{"compound": "Bi2SnHg", "space_group": "R-3m, #166", "method": "optB86b-vdW", "remark": "doubtful: it includes the strain energy of another functional's geometry", "ΔHf [eV/atom]": 0.07}